Computed values

DD-r2SCAN gives a phosphorus-on-oxygen substitution (P$_{O}$) in monoclinic hafnium(IV) oxide (on the O site with 3 Hf neighbours at a mean 2.08 Å, net spin 0 μB at charge +3 and 1 μB at charge +2, in a metastable form at charge +3) (remark: it has rearranged away from the named sites; one charge is never the lowest (negative U); the host also self-traps holes; such values missed their lab check) a classical (Franck-Condon) emission energy for radiative hole capture at charge +2 of 1.25 eV and a vertical photoionisation energy for hole release from charge state +3 of 5.02 eV. RPBE-D3//r2SCAN+rVV10 gives H$_2$ on fluorinated β-Ga$_2$O$_3$(010) (2.9 terminal F and 8.7 bridging F per nm²) (coverage 0.73 per nm², intact) (remark: not checked against measurements; the surface is metastable, as it has a lower form) an E$_{ads}$ (negative for stable adsorption) of -0.12 eV. r2SCAN predicts that an O atom (of a hydroxyl; neighbours In at 2.17 Å (which has 5 O), In at 2.29 Å (6 O), In at 2.37 Å (6 O); H at 0.986 Å; 0.99 Å from the defect) at interstitial H (charge +1; as a hydroxyl; nearest metals In at 2.5 Å, Ga at 2.7 Å, In at 2.7 Å, In at 2.8 Å and In at 3.1 Å) in amorphous In-Ga-Zn oxide (In:Ga:Zn = 2:1:1) (remark: not checked against measurements; a learned potential made the glass; without the cell's charged background, about 0.2 eV higher per unit of positive charge; with the core hole its sign may differ) has a ΔE$_B$(O 1s, initial state) with respect to the pristine-film O average of 1.07 eV and an initial-state O 1s core-level binding energy shift relative to the same atom in the defect-free structure of 1.43 eV. LDA predicts that a bilayer of α-In2Se3 (fourfold side up) on α-In2Se3 (fourfold side down) in AbBcA AcBbA stacking (under a vertical pressure of 4 GPa, sites lettered from the bottom, anions in capitals) (remark: not checked against measurements; a layer's own planes slip at some shifts, so it may keep its form only by symmetry) has an energy (enthalpy) relative to AbBcA BaCcB stacking of 394.35 meV per unit cell and a distance from the top atomic plane of the lower layer to the bottom atomic plane of the upper layer of 3.255 Å. r2SCAN predicts that a free-standing 1.18 nm thick (111) film of Al3Sc (space group Pm-3m) (5 atomic layers, with 3.5 Cl atoms/nm² adsorbed in an ordered layer on the top face) (remark: this method missed its lab check on elements' work functions) has a work function Φ averaged over both faces of 4.44 eV. PBE0-D3(BJ)//ωB97X-D3(BJ) gives gaseous RuMeF (name: fluoro(methyl)ruthenium) (remark: not checked against measurements; a structure keeps a stray imaginary mode) an EA_ad of 1.63 eV and a VDE (anion) of 1.70 eV. DD-r2SCAN predicts that Cu on C's site in C (space group Fd-3m) (net spin 2 μB at charge +1 and 3 μB at charge 0) (remark: the spin is unsure; such barriers missed their lab check, and real ones can be far lower) has a Marcus barrier for valence-band hole capture by the 0 charge state of 0.82 eV. r2SCAN+rVV10 predicts that the reaction Hf(NMe2)4 → Hf(NMe2)3* + NMe2* (Hf(NMe2)4 = tetrakis(dimethylamido)hafnium) at a full inhibitor layer of pyridine (bound by pyridine → C5H4N* + ½ H2; 4.6 per nm²) on clean (110) facet of Mo (1.54 nm² cell) has a reacting Hf-N distance at the transition state of 2.77 Å and a reacting N-Mo distance at the transition state of 2.19 Å. transition-state theory on ωB97M(2)//PBE0-D3(BJ) gives the gas-phase reaction ZrCl3(NiPr2) → ZrHCl3 + iPrN=CMe2 (remark: not checked against measurements; the saddle lies below the separated products) a log10 of the high-pressure-limit rate constant in s⁻¹ at 200 °C of -5.9, a log10 of the high-pressure-limit rate constant in s⁻¹ at 300 °C of -2.5 and a log10 of the high-pressure-limit rate constant in s⁻¹ at 400 °C of -0.1. ωB97M-V//ωB97X-D3(BJ) predicts that gaseous SnHMe (name: hydrido(methyl)tin) (remark: not checked against measurements) has a vertical ionisation energy (VIE) of 8.39 eV, an adiabatic ionisation potential (AIP) for forming the rearranged cation of 7.13 eV, a vertical first electron affinity of 0.84 eV, an EA_ad of 0.91 eV and a VDE (anion) of 0.91 eV. rev-vdW-DF2 gives a single Ru-for-Si substitution 3.5 Å beneath the terminating Ni layer of δ-Ni$_2$Si(100) (axes b < a < c) (remark: metastable, as a structure with a displaced host atom lies lower) a Ru z-coordinate relative to the top atoms of the clean slab (positive towards vacuum) of -3.76 Å, a shift of Ru from its lattice site of 0.24 Å, a nearest-neighbor Ru–Ni distance of 2.40 Å, a nearest-neighbor Ru–Si distance of 2.77 Å, a Bader effective charge of Ru of -0.09 e and a maximum relaxation distance of any host atom of 0.22 Å. r2SCAN gives an O atom (bonded to 1 In and 2 Ga; to 1 In and 3 Ga without the defect; 3.98 Å from the defect) at an O vacancy holding one H (charge +1; as H on metal; the missing O was bonded to 1 In and 2 Ga; nearest metals Ga at 1.8 Å, In at 1.9 Å, Ga at 2.2 Å, Ga at 3.6 Å and Ga at 3.7 Å) in amorphous In-Ga-Zn oxide (In:Ga:Zn = 1:2:1) (remark: such values missed their lab check; a learned potential made the glass; includes a lasting rearrangement of the glass) a C_Q(¹⁷O) of 5.03 MHz and an electric-field-gradient (EFG) asymmetry η of 0.29. rev-vdW-DF2 predicts that the reaction chain-C6* → 2 CCC* on Ru/Si-terminated CsCl-type RuSi(110) (chain-C6: a chain of bare carbon atoms) (remark: not checked against measurements) has a reaction energy for separately adsorbed reactants and products of 0.71 eV. optB88-vdW//rev-vdW-DF2 gives CHNH$_2$(a) → CHNH(a) + H(a) on the Al-terminated (110) face of Al$_3$Ta (remark: the same calculation in rev-vdW-DF2 missed its lab check) an activation energy (E$_a$) relative to the adsorbed reactant state of 1.39 eV. LAK on r2SCAN geometries predicts that an O atom (bonded to 2 In and 2 Zn; 2.66 Å from the defect) at an O vacancy (charge +2; the missing O was bonded to 1 In, 1 Ga and 2 Zn; nearest metals Zn at 2.1 Å, Zn at 2.2 Å, In at 2.4 Å, Ga at 2.5 Å and In at 3.0 Å) in a-InGaZnO (In:Ga:Zn = 2:1:3) (remark: such values missed their lab check; a learned potential made the glass) has a C_Q(¹⁷O) of -2.47 MHz. PBEsol predicts that Zn$_{0.67}$Mg$_{0.33}$O (wurtzite), La content 12.5% of cation sites, compensating cation vacancies 6.25% of cation sites (stress-free, one quasi-random Zn23Mg16La6O48 cell) (remark: not checked against measurements) has an ε$_{11}$^S (static, ⊥ c) of 10.66 and a κ$_{33}$ (static, fixed strain) of 12.91. scalar-relativistic CCSD(T) predicts that a free pair of neutral silicon and potassium atoms (lowest electronic state found, relative to the separate atoms) (remark: not checked against measurements) has an interatomic potential energy U(r) at r = 1.6 Å of 8.499 eV, an interatomic potential energy U(r) at r = 1.8 Å of 4.464 eV, an interatomic potential energy U(r) at r = 2 Å of 2.305 eV, an interatomic potential energy U(r) at r = 2.2 Å of 0.646 eV, an interatomic potential energy U(r) at r = 2.4 Å of -0.490 eV and an interatomic potential energy U(r) at r = 2.6 Å of -1.117 eV. scalar-relativistic Hartree-Fock gives a free pair of neutral strontium and osmium atoms (lowest electronic state found, relative to the separate atoms) (remark: not checked against measurements; lacks spin-orbit coupling, which matters here) an interatomic potential energy U(r) at r = 1.1 Å of 146.4 eV, an interatomic potential energy U(r) at r = 1.2 Å of 93.14 eV, an interatomic potential energy U(r) at r = 1.3 Å of 59.89 eV, an interatomic potential energy U(r) at r = 1.4 Å of 38.80 eV, an interatomic potential energy U(r) at r = 1.5 Å of 25.39 eV and an interatomic potential energy U(r) at r = 1.6 Å of 16.97 eV. CCSD(T)//ωB97X-D3(BJ) predicts that the gas-phase reaction e + MoO$_2$HCl → Mo(O)HCl + O⁺ + 2e (remark: not checked against measurements; some of this molecule's thresholds have a large triples correction) has a thermodynamic energy threshold E$_{thr}$ at 0 K of 19.91 eV. r2SCAN+rVV10 on rev-vdW-DF2 geometries gives an ordered monolayer of the phosphonic acid C12H24F3O3P (R-PO(OH)2 → RPO3H* + ½ H2, R = 12,12,12-trifluorododecyl) on bare Ru(0001) (3.17 molecules per nm², 1 per cell) (remark: this kind of calculation missed its lab check; such changes were mostly too negative) a WF shift vs. uncoated substrate of -1.57 eV. scalar-relativistic Hartree-Fock gives a neutral Cs atom interacting with a second neutral Cs atom in vacuum (lowest electronic state found, relative to the separate atoms) (remark: not checked against measurements) an interatomic potential energy U(r) at r = 1.4 Å of 104.0 eV, an interatomic potential energy U(r) at r = 1.5 Å of 77.98 eV, an interatomic potential energy U(r) at r = 1.6 Å of 59.05 eV, an interatomic potential energy U(r) at r = 1.8 Å of 33.63 eV, an interatomic potential energy U(r) at r = 2 Å of 19.32 eV and an interatomic potential energy U(r) at r = 2.2 Å of 11.35 eV. transition-state theory on optB88-vdW//r2SCAN+rVV10 gives the reaction H2 → H* + H* (with one H going to the surface's O) on tungsten (110) surface with an ordered (2×1) oxygen adlayer in three-fold hollows at half-monolayer coverage (1.13 nm² cell, gas at 10 Pa) (remark: r2SCAN+rVV10 missed its lab check on barriers; a lower path may exist; the product can fall back, so it assumes a further step that takes 1 s; with estimated vibrations) a log10 of the site-normalized net reaction rate in s⁻¹ at 150 °C, with competing channels neglected of -11.2, a log10 of the site-normalized net reaction rate in s⁻¹ at 250 °C, with competing channels neglected of -11.1, a log10 of the site-normalized net reaction rate in s⁻¹ at 350 °C, with competing channels neglected of -11.0 and a log10 of the site-normalized net reaction rate in s⁻¹ at 450 °C, with competing channels neglected of -11.0. rev-vdW-DF2 predicts that nitrogen ad-atom on a single freestanding sheet of 2H-phase MoTe$_2$ (remark: the same atoms are lower as another defect; such values missed their lab check) has an ε(+2/+1) − E$_v$ of -0.29 eV, an E$_c$ − ε(+2/+1) of 1.39 eV, a Fermi-level position of the +2/+1 charge-state transition, with the vacuum level as zero of -5.37 eV, an ε(+1/0) − E$_v$ of 0.13 eV, an E$_c$ − ε(+1/0) of 0.98 eV and a Fermi-level position of the +1/0 charge-state transition, with the vacuum level as zero of -4.95 eV. HSE06 predicts that near-interfacial V_O defect with one Cl atom added, a-SiO$_2$ on a-InGaZnO$_4$, model #2 (2.3 Å into the amorphous InGaZnO4 from interface 1) (remark: one site in one model; the defect moves or rebonds away from this site; an unsure charge correction; a lower structure may be missing; not checked against measurements) has a binding energy with respect to atomic Cl (positive = exothermic binding) at E$_F$ = E$_V$ of amorphous InGaZnO$_4$ of -1.09 eV, a binding energy of Cl relative to a free Cl atom (positive if bound), Fermi level at midgap of amorphous InGaZnO$_4$ of 0.22 eV and a Cl binding energy with E$_F$ at the conduction band edge of a-InGaZnO$_4$ (free-atom reference, positive = bound) of 1.54 eV. RPBE at r2SCAN's lattice gives the nitrogen–vacancy complex (N$_{O}$–V$_{In}$) in bixbyite diindium trioxide (charge +4, C1 symmetry, local vibrational mode: the 2nd highest of 6 found about its light atoms) (remark: its lab check passed, but had no case like this; further local modes may be missing) a harmonic frequency ω of 1261 cm⁻¹. r2SCAN + spin-orbit coupling + Boltzmann transport with a constant mean free path predicts that KIn$_4$ (space group I4/mmm) (r2SCAN structure) (remark: the same calculation in r2SCAN missed its lab check; the mean Hall coefficient's sign depends on the scattering that is assumed; so anisotropic that a polycrystal's value can lie far from the mean) has a weak-field ordinary Hall coefficient at 295 K with the magnetic field along the a axis of 2.07 ×10⁻¹⁰ m³/C, a low-field ordinary Hall coeff. (295 K, B ∥ c, n-type negative) of 3.29 ×10⁻¹⁰ m³/C and a direction-averaged ordinary low-field Hall coefficient R$_H$ at 295 K (negative for electrons) of 2.48 ×10⁻¹⁰ m³/C. r2SCAN+rVV10 gives Pca2₁ ZrO$_2$ with 3.12% Al on cation sites and 1.56% F on anion sites (stress-free, one quasi-random Zr31AlO63F cell) an effective coordination number around F of 1.6 and a mean bond length of fluorine atoms of 2.052 Å. RPBE + defect scattering theory gives off-center N on the Pd site in Pd$_2$Al$_3$ (space group P-3m1) (remark: not checked against measurements) a Δρ$_0$,avg/c in the dilute limit of 26.1 μΩ cm per at.%. ωB97X-D3(BJ) predicts that gaseous Co(OMe)2 (name: dimethoxocobalt) has a q$_{Hirshfeld}$(Co) of 0.49 e, a q$_{Hirshfeld}$ per OCH₃ ligand of -0.25 e, a Co Hirshfeld spin population of 2.58 and a spin population per OMe ligand (Hirshfeld) of 0.21. r2SCAN gives HfO$_2$ (Pca2₁) doped with C at 6.25% of the cation sublattice (stress-free, one quasi-random Hf30C2O64 cell) (remark: not checked against measurements) a unit-cell edge length a of 5.242 Å, a unit-cell parameter b of 5.042 Å and a lattice parameter c of 5.059 Å. r2SCAN + Boltzmann transport with a constant mean free path gives BaPtCd$_2$ (space group Cmcm) (r2SCAN structure, axes a < c < b) (remark: this method missed its lab check; a component's sign depends on the scattering that is assumed; the bands' parts of the mean Hall coefficient nearly cancel, so unequal scattering could change even its sign; so anisotropic that a polycrystal's value can lie far from the mean) a weak-field ordinary Hall coefficient at 295 K with the magnetic field along the a axis of 6.76 ×10⁻¹⁰ m³/C, an ordinary low-field Hall coefficient R$_H$ for B ∥ b at 295 K (negative for electrons) of -0.165 ×10⁻¹⁰ m³/C, a low-field ordinary Hall coeff. (295 K, B ∥ c, n-type negative) of -1.92 ×10⁻¹⁰ m³/C and a direction-averaged ordinary low-field Hall coefficient R$_H$ at 295 K (negative for electrons) of 1.56 ×10⁻¹⁰ m³/C. ωB97M(2)//PBE0-D3(BJ) gives the gas-phase reaction SeHCl → SeH + Cl a bond strength as the dissociation enthalpy at T = 298 K of 247.1 kJ/mol.